Simulation summary

C2HgN2 (#122), P = 1 GPa / PET-OMAD-S+D3(BJ) (machine-learned potential) / lowest zone-center optical phonon frequency (negative if imaginary) 36.59 cm^-1
VTaP2 (#164) / GGA-PBEsol / lowest zone-center optical phonon frequency (negative if imaginary) 202.8 cm^-1 / ρph(300 K) in the ab plane 28.96 μΩ·cm / phonon-induced electrical resistivity in the c direction at room temperature 28.66 μΩ·cm / EPC constant λ 0.285 / electron mean free path at room temperature 6.258 nm
PdPtGe (F-43m) / GGA-PBEsol / lowest zone-center optical phonon frequency (negative if imaginary) 157.9 cm^-1
ScSi2 (P21/m), on the lattice of TiSi2 / HSE / lowest zone-center optical phonon frequency (negative if imaginary) 202.9 cm^-1